First-principles data

Q: What does r2SCAN give for ScMgGe (Pnma)?
A: The theoretical band gap is 0.00 eV.

Task: estimate the r2SCAN result for Ta2O3Br4 (I4132).
Answer: theoretical band gap 2.92 eV

Q: What does r2SCAN give for the aluminum vanadium sulfide AlV2S4 (I41/amd)?
A: The theoretical band gap is 0.23 eV.

Q: What does r2SCAN give for RuO2 (Pa-3)?
A: The theoretical band gap is 0.00 eV.
As measured, RuO2 (phase not stated) has a band gap of 0 eV (metallic, no gap).

Task: estimate the HSE06 result for Be3Cl2F4 (C2/c).
Answer: theoretical band gap 8.03 eV

Task: estimate the r2SCAN result for the mercury rhodium tantalum oxide Hg2RhTaO6 (R-3).
Answer: theoretical band gap 0.67 eV

Q: What does r2SCAN give for the cesium calcium palladium fluoride Cs2CaPdF6 (I4/mmm)?
A: The theoretical band gap is 1.90 eV.

Task: estimate the HSE06 result for the lutetium cadmium niobium oxide LuCd2NbO6 (R3).
Answer: theoretical band gap 3.88 eV

Task: estimate the PBE result for LaEuO2Se (Cmcm).
Answer: theoretical band gap 0.00 eV

Task: estimate the r2SCAN result for the bismuth titanium osmium oxide BiTiOsO6 (P312).
Answer: theoretical band gap 1.05 eV

Task: estimate the r2SCAN result for the titanium ruthenium arsenide TiRuAs (Ima2).
Answer: theoretical band gap 0.00 eV

Q: What does PBE give for the potassium palladium hydride K2PdH2 (Immm)?
A: The theoretical band gap is 0.00 eV.

Q: What does HSE06 give for Sr2SeBr2 (P-3m1)?
A: The theoretical band gap is 4.34 eV.

Q: What does r2SCAN+U give for Ca2NiSbO6 (P-1)?
A: The theoretical band gap is 0.56 eV.

Task: estimate the r2SCANh result for BC4N (P3m1).
Answer: theoretical band gap 3.98 eV

Q: What does HSE06 give for Pb2(SeO4)F2 (C2/c)?
A: The theoretical band gap is 4.66 eV.

Task: estimate the DD-r2SCANH result for Si3O5(OH)2 (C2).
Answer: theoretical band gap 10.55 eV

Q: What does HSE06 give for the potassium niobium bromide KNbBr6 (F-43m)?
A: The theoretical band gap is 2.26 eV.

Q: What does r2SCAN give for the Lu-Ni-Zn compound Lu2Ni5Zn12 (R-3m)?
A: The theoretical band gap is 0.00 eV.

Q: What does r2SCAN+rVV10 give for Heusler Ru2FeSn?
A: The theoretical band gap is 0.00 eV.

Q: What does HSE06 give for BaY2O4 (Cmcm)?
A: The theoretical band gap is 4.41 eV.

Q: What does r2SCAN0 give for the potassium calcium beryllium fluoride K2CaBeF6 (Fm-3m)?
A: The theoretical band gap is 10.91 eV.

Task: estimate the HSE06 result for half-Heusler NbRuSb (F-43m).
Answer: theoretical band gap 1.02 eV

Q: What does HSE06 give for orthorhombic GeS (Pnma)?
A: The theoretical band gap is 1.69 eV.
Measurements on it find a band gap of 1.6 eV.

Q: What does PBE give for the barium mercury oxide BaHgO2 (R-3m)?
A: The theoretical band gap is 2.44 eV.

Q: What does r2SCAN give for BaThO3 (I4/mcm)?
A: The theoretical band gap is 4.11 eV.

Q: What does an optimally tuned hybrid with spin-orbit coupling give for the aluminum hafnium sulfide Al2HfS4 (P-3m1)?
A: The theoretical band gap is 1.88 eV.

Q: What does HSE06 give for NbI2Br2 (Cm)?
A: The theoretical band gap is 1.09 eV.

Task: estimate the HSE06 result for rhombohedral CH3NH3GeCl3.
Answer: theoretical band gap 3.50 eV

Task: estimate the r2SCAN result for the zirconium tantalum tungsten carbide Zr2Ta2WC5 (P63/mmc).
Answer: theoretical band gap 0.00 eV

Q: What does DD-r2SCANH with spin-orbit coupling give for the potassium copper oxide KCuO (I4/mmm)?
A: The theoretical band gap is 3.85 eV.

Task: estimate the r2SCAN+rVV10 result for the lanthanum iridium iodide LaIrI (P4/nmm).
Answer: theoretical band gap 0.00 eV